{"compound": "TaNb3As2N2", "space_group": "Cm", "method": "PET-MAD-S 1.6 (machine-learned potential)", "shear modulus (Hill average) [GPa]": 139.7, "Young's modulus (Hill average) [GPa]": 342.6, "Poisson's ratio (Hill average)": 0.227, "longitudinal speed of sound in a polycrystal [km/s]": 6.473, "transverse speed of sound in a polycrystal [km/s]": 3.849, "elastic Debye temperature [K]": 525.9}
{"compound": "SmTeF", "space_group": "P4/nmm, #129", "method": "SevenNet-l3i5 (machine-learned potential)", "shear modulus (Hill average) [GPa]": 33.41, "Young's modulus (Hill average) [GPa]": 87.98, "elastic constant C11 [GPa]": 133.8, "elastic constant C12 [GPa]": 74.24, "elastic constant C13 [GPa]": 62.60, "elastic constant C33 [GPa]": 83.67}
{"compound": "intermetallic Ca5Pt2Sn", "space_group": "I4/mcm, #140", "method": "SevenNet-l3i5 (machine-learned potential)", "shear modulus (Hill average) [GPa]": 16.17, "Young's modulus (Hill average) [GPa]": 42.81, "elastic constant C11 [GPa]": 60.82, "elastic constant C12 [GPa]": 34.77, "elastic constant C13 [GPa]": 31.80, "elastic constant C33 [GPa]": 48.75}
{"compound": "TiCo2P2 (titanium cobalt phosphide)", "space_group": "I4/mmm, #139", "method": "MACE-MPA-0 (machine-learned potential)", "shear modulus (Hill average) [GPa]": 71.93, "Young's modulus (Hill average) [GPa]": 193.4, "elastic constant C11 [GPa]": 349.1, "elastic constant C12 [GPa]": 114.3, "elastic constant C13 [GPa]": 142.2, "elastic constant C33 [GPa]": 367.5}
{"compound": "Y2TiNiSi2 (yttrium titanium nickel silicide)", "space_group": "P-4m2, #115", "method": "PET-OMat-S (machine-learned potential)", "shear modulus (Hill average) [GPa]": 46.69, "Young's modulus (Hill average) [GPa]": 120.7, "elastic constant C11 [GPa]": 149.6, "elastic constant C12 [GPa]": 74.16, "elastic constant C13 [GPa]": 72.16, "elastic constant C33 [GPa]": 139.2}
{"compound": "ordered RbKAgAs0.5P0.5", "space_group": "P1, #1", "system": "P1 order with 67% unlike pairs", "method": "MACE-MPA-0 (machine-learned potential)", "shear modulus (Hill average) [GPa]": 9.43, "Young's modulus (Hill average) [GPa]": 24.48, "highest zone-centre vibration of the computed cell [cm⁻¹]": 281.3, "energy relative to the Pm order [meV/atom]": -0.396, "Poisson's ratio (Hill average)": 0.297, "longitudinal speed of sound in a polycrystal [km/s]": 2.929}
{"compound": "CsNa2AsSe4", "space_group": "I-42m", "system": "on the lattice of CsNa2SbSe4", "method": "DFT-PBEsol", "shear modulus (Hill average) [GPa]": 7.53, "Young's modulus (Hill average) [GPa]": 19.40, "elastic constant C11 [GPa]": 31.89, "elastic constant C12 [GPa]": 13.02, "elastic constant C13 [GPa]": 8.36}
{"compound": "intermetallic Fe6PtPd", "space_group": "Cm, #8", "method": "MACE-MPA-0 (machine-learned potential)", "shear modulus (Hill average) [GPa]": 41.25, "Young's modulus (Hill average) [GPa]": 113.5, "highest zone-centre vibration of the computed cell [cm⁻¹]": 208.6, "energy relative to the P4/mmm order [meV/atom]": -0.074, "Poisson's ratio (Hill average)": 0.376, "longitudinal speed of sound in a polycrystal [km/s]": 4.523}
{"compound": "LiLaRu2O6 (lithium lanthanum ruthenium oxide)", "space_group": "P4/mmm, #123", "method": "SevenNet-l3i5 (machine-learned potential)", "shear modulus (Hill average) [GPa]": 30.41, "Young's modulus (Hill average) [GPa]": 86.04, "elastic constant C11 [GPa]": 255.7, "elastic constant C12 [GPa]": 100.2, "elastic constant C13 [GPa]": 142.4, "elastic constant C33 [GPa]": 231.6}
{"compound": "FrRbMnF5", "space_group": "Pmmm", "method": "DFT-r2SCAN", "shear modulus (Hill average) [GPa]": 12.92, "Young's modulus (Hill average) [GPa]": 32.89, "largest spin moment on one atom [μB]": 3.411, "Poisson's ratio (Hill average)": 0.272, "longitudinal speed of sound in a polycrystal [km/s]": 3.003, "transverse speed of sound in a polycrystal [km/s]": 1.680}
{"compound": "IrCo3Ni2", "space_group": "Amm2", "method": "SevenNet-0 (machine-learned potential)", "shear modulus (Hill average) [GPa]": 64.94, "Young's modulus (Hill average) [GPa]": 176.1, "Poisson's ratio (Hill average)": 0.356, "longitudinal speed of sound in a polycrystal [km/s]": 4.982, "transverse speed of sound in a polycrystal [km/s]": 2.359, "elastic Debye temperature [K]": 349.7}
{"compound": "Ba4AsSe3", "space_group": "Pm-3m", "method": "PET-MAD-S 1.6 (machine-learned potential)", "shear modulus (Hill average) [GPa]": 23.35, "Young's modulus (Hill average) [GPa]": 58.39, "elastic constant C11 [GPa]": 83.22, "elastic constant C12 [GPa]": 16.77, "elastic constant C44 [GPa]": 18.39, "Poisson's ratio (Hill average)": 0.250}